With DFT-LDA, we obtain for the Zn5Se2Te3(100) surface [Imm2, orthorhombic] (film 4.2 angstroms in thickness) an electron affinity χ of 3.04 eV.
With r2SCAN+SOC, we obtain for the Te_B defect in Ta3B2 [P4/mbm, tetragonal] (1 of 12 replaced) (remark: doubtful: it includes the strain energy of another functional's geometry) a substitution energy E_sub of 4.99 eV.
With DFT (PBEsol), we obtain for the neutral V_Tl defect in LiTl2GaF6 [P-3m1, trigonal] (30-atom cell, chemical potentials of the pure elements) an E_f of 3.09 eV.
With DFT (PBEsol), we obtain for RuCo4Rh4 [Cm, monoclinic] a density of electronic states g(E) within roughly 0.4 eV on either side of the Fermi level of 1.478 states/eV per atom, a spin polarization near the Fermi level of -5.91 %, a highest spin magnetic moment among all atomic sites of 1.338 Bohr magnetons and an E_mix (ref. RuRh8 and RuCo8, both I4/mmm) of 41.94 meV atom⁻¹.
Calculations on the As_Ge defect in Ti2PtNiGe2 [P-4m2, tetragonal] (1 of 8 replaced) with HSE06 hybrid DFT yield a calculated largest eigenvalue gap in the neighborhood of the Fermi level of 0.436 eV and a calculated gap between the highest occupied and lowest unoccupied levels of 0.000 eV.
With HSE06 hybrid DFT, we obtain for LaIrPdAs2 [P4/nmm, tetragonal] a density of electronic states g(E) within roughly 0.4 eV on either side of the Fermi level of 0.317 states/eV per atom.
With DFT-LDA, we obtain for an atomically thin sheet of ditungsten trinitride [P63/mmc, hexagonal] (thickness 1 layer) a density of electronic states g(E) within roughly 0.2 eV on either side of the Fermi level of 0.429 states/eV per atom.
With HSE06 hybrid DFT, we obtain for the double perovskite Ca2FeOsO6(010) surface (film 11.0 angstroms in thickness) (remark: doubtful) a magnetization M of 0.20 μ_B/atom.
Calculations on the Mn5Al(100) surface [Cmmm, orthorhombic] (film 3.9 angstroms in thickness) with DFT (PBEsol) (remark: doubtful) yield an electron work function of 5.03 eV.
With r2SCAN+rVV10, we obtain for a neutral Mn-on-At antisite in MnAt2 [C2/m] (36-atom cell, Mn-rich) an E_f of 3.28 eV.
With r2SCAN meta-GGA, we obtain for a neutral Ru vacancy (next to 7 Al, 1 P and 6 Ru) in Ru6Al5P [Immm] (24-atom cell) a density of electronic states g(E) within roughly 0.4 eV on either side of the Fermi level of 0.474 states/eV per atom.
With HSE06 hybrid DFT, we obtain for TaNb6 [I4/mmm, tetragonal] a density of electronic states g(E) within roughly 0.2 eV on either side of the Fermi level of 1.253 states/eV per atom.
Calculations on Zr4TaNbSi4 [P4/m, tetragonal] with r2SCAN meta-GGA yield a formation energy per atom of -0.90 eV/atom.
Calculations on the neutral V_Cu defect (14-fold site) in Cu3ZnAl2 [Imma, orthorhombic] (24-atom cell, chemical potentials of the pure elements) with HSE06 hybrid DFT (remark: doubtful: it includes the strain energy of another functional's geometry) yield an E_f of 0.22 eV.
Calculations on the neutral S_i defect in Cd3ZnS4 [Pm, monoclinic] (supercell of 32 atoms) with DD-r2SCANH yield a calculated largest eigenvalue gap in the neighborhood of the Fermi level of 2.200 eV and a calculated gap between the highest occupied and lowest unoccupied levels of 2.200 eV.
Calculations on the neutral V_Pt defect in half-Heusler MgPtSn (24-atom cell, chemical potentials of the pure elements) with rMS-RPBEl yield an E_f of 2.18 eV.
Calculations on Zr5Si3 [P-31m] with AM05 yield a density of electronic states g(E) within roughly 0.4 eV on either side of the Fermi level of 0.535 states/eV per atom.
Calculations on Au2BrI [P42cm, tetragonal] with TASK yield a m_h* (harmonic average over directions) of 0.646 m0.
With r2SCAN+SOC, we obtain for TaRh2 [Pnma, orthorhombic] (remark: doubtful: it includes the strain energy of another functional's geometry) a formation energy per atom of -0.62 eV/atom.
With HISS+SOC, we obtain for the (110) surface of Hf2Pt2AlSb [I-42d] (4.4 Å film) a calculated band gap E_g of 0.00 eV.
Calculations on Mn4FeCo3Al4 [I4mm] with MACE-MPA-0 (machine-learned potential) yield a polycrystalline transverse sound velocity of 3.755 km s⁻¹ and a θ_D^el of 547.8 K.
Calculations on Mg substituting for Co in CoNiSi [Pnma] (1 in 8) with DFT-LDA (remark: doubtful: it includes the strain energy of another functional's geometry) yield a substitution energy E_sub of 0.75 eV.
With HSE06 hybrid DFT, we obtain for Bi2SSe2 [Pnma, orthorhombic] a calculated band gap E_g of 1.65 eV.
With r2SCAN meta-GGA, we obtain for TiIr2RhAl4 [R-3m, rhombohedral] (remark: not the ground state) a formation energy per atom of -0.91 eV/atom.